Computed values

Formula, Symmetry, Case, Method, Remark, Result, measured
(0 1 0) PtGeSb surface, P21/c, slab thickness = 6.4 Å, SG4, -, mean density of states in a window of roughly ±0.2 eV centred on E_F 0.169 states/eV per atom, -
ZnCaAsCl, R-3m, "atomically thin sheet, 2 monolayers", r2SCAN+D4, -, hole eff. mass (directional harmonic avg.) 0.232 m_0, -
Ni3TiSi4, Pm, "neutral vacancy on the Si sublattice (V_Si) (site 4 of 4), 32 atoms/cell", HSE06 hybrid DFT, -, mean density of states in a window of roughly ±0.4 eV centred on E_F 0.340 states/eV per atom, -
(11-20) YLaPS surface, R3m, slab thickness = 10.1 Å, r2SCAN meta-GGA, -, calculated energy gap 0.0 eV, -
ordered Ba0.5Ca0.5Te, P4/mmm, -, PET-OMat-S (machine-learned potential), -, V/N 39 Å³ per atom, -
VTi2Se6, C2/m, "atomically thin sheet, 2 monolayers", rVV10, -, energy of cleavage 0.4 J/m², -
(0 1 0) SnCoTi surface, Pnma, slab thickness = 8.1 Å, r2SCAN meta-GGA, -, surface energy γ 1.8 J/m², -
Au7Cu2, P-31m, -, PET-OMAD-S (machine-learned potential), -, Voigt–Reuss–Hill shear modulus 23.36 GPa; Young's modulus (Voigt–Reuss–Hill average) 66.83 GPa; c11 190.8 GPa; c12 143.1 GPa; c13 140.2 GPa; c33 207.5 GPa, -
Ti2B3, Cmcm, "neutral B self-interstitial (B_i), 50-atom host supercell, B-rich regime", HSE06 hybrid DFT, doubtful: it includes the strain energy of another functional's geometry, energy of formation 2.7 eV, -
GaTaO4, C2/m, "(001) surface, 12.8 Å film", r2SCAN meta-GGA, -, calculated minimum direct band gap 4.362 eV, -
tialite (TiAl2O5), -, "Pd atom occupying an Al lattice site (Pd_Al), doped with 12.5% palladium", r2SCAN meta-GGA, -, net spin magnetic moment per cell 1 μ_B; highest spin magnetic moment among all atomic sites 0.593 μ_B, -
BiMgCa, -, "(100) thin film, thickness t ≈ 9 Å (ordered-cell indices), Ba substitution at the outermost Ca sites", HSE06 hybrid DFT, doubtful: this k-mesh is coarse for a metal, work function 3.1 eV, -
(10-10) Ag7Pd2 surface, P-31m, slab thickness = 12.8 Å, PET-OMat-S (machine-learned potential), -, surface energy γ 1.0 J/m², -
TiIrZnGa, F-43m, "(110) surface, 8.6 Å film", HISS+SOC, -, calculated energy gap 0.0 eV, -
(1 0 0) Ru2ErSi2 surface, I4/mmm, slab thickness = 4.1 Å, CHGNet 0.3.0 (machine-learned potential), -, surface energy γ 1.1 J/m², -
(1 0 1) SnAu2 surface, I4/mmm, slab thickness = 6.8 Å, r2SCAN+SOC, -, mean density of states in a window of roughly ±0.2 eV centred on E_F 0.344 states/eV per atom, -
Ir2Si, Pnma, "(010) surface, 6.0 Å film", GGA-PBEsol, -, mean density of states in a window of roughly ±0.2 eV centred on E_F 0.843 states/eV per atom, -
(1 0 0) Ru5Ta2As surface, Pbam, slab thickness = 8.1 Å, r2SCAN meta-GGA, -, average distance from each atom to its closest neighbor 2.555 Å; film thickness measured between the outermost atomic centers 6.942 Å; minimum atomic pair distance r_min 2.492 Å, -
Ni9PtMn2, Cmmm, "neutral vacancy on the Ni sublattice (V_Ni) (site 4 of 4), relative to the pure elements, supercell of 24 atoms", GGA-PBEsol, -, energy of formation 1.6 eV, -
RbAuCdS2, Pcca, "(001) surface, 10.4 Å film", vdW-DF3-opt1, doubtful: it includes the strain energy of another functional's geometry, surface energy γ 0.6 J/m², -
Ni2PtCo3, -, "(001) thin film, with a thickness of about 10 Å", GGA-PBEsol, -, unit-cell edge length a 3.589 Å; cell length b 3.589 Å; average distance from each atom to its closest neighbor 2.458 Å; thickness d from the bottommost to the topmost atom 8.744 Å, -
AlCrIn2O6, R3, -, HSE06 hybrid DFT, -, formation enthalpy -2.1 eV per atom, -
Ti4BN2, Cmcm, -, vdW-DF-cx, -, mean density of states in a window of roughly ±0.4 eV centred on E_F 0.484 states/eV per atom, -
In2CdGeN4, I-42m, "neutral vacancy on the Cd sublattice (V_Cd), relative to the pure elements, supercell of 32 atoms", r2SCAN meta-GGA, -, energy of formation 3.5 eV, -
aluminate sodalite Al6Cd4O12S, -, "neutral vacancy on the Al sublattice (V_Al), relative to the pure elements, supercell of 46 atoms", MS0, doubtful: it includes the strain energy of another functional's geometry, energy of formation 12.8 eV, -
ordered Ga0.75Al0.25As, P3m1, -, PBE0@PBE, -, calculated minimum direct band gap 2.091 eV, "Ga0.75Al0.25As (alloy, F-43m): band gap 1.81 eV (film, 300 K, direct, reflectivity)"
Mo3TiZr2N6, P312, -, r2SCAN meta-GGA, -, unit-cell edge length a 5.081 Å; c-axis lattice parameter 5.723 Å, -
Ga2La2Mg, P4/mbm, -, r2SCAN meta-GGA, -, mean density of states in a window of roughly ±0.4 eV centred on E_F 1.001 states/eV per atom, -
ordered MgBr0.5I1.5, Pm, -, HSEsol, -, calculated minimum direct band gap 4.431 eV; hole eff. mass (directional harmonic avg.) 0.669 m_0, -
KInO2, P63/mmc, -, r2SCAN+D4, -, effective mass of electrons 0.33 m_0, -
(1 0 1) Al2Rh3Fe surface, P4/mmm, slab thickness = 8.4 Å, GGA-PBEsol, -, mean density of states in a window of roughly ±0.2 eV centred on E_F 0.560 states/eV per atom; spin polarization ratio near the Fermi energy -42.13 %; highest spin magnetic moment among all atomic sites 3.229 μ_B, -
(1 0 0) Y2MgBaO5 surface, Immm, slab thickness = 7.5 Å, HSE06 hybrid DFT, -, calculated minimum direct band gap 3.638 eV, -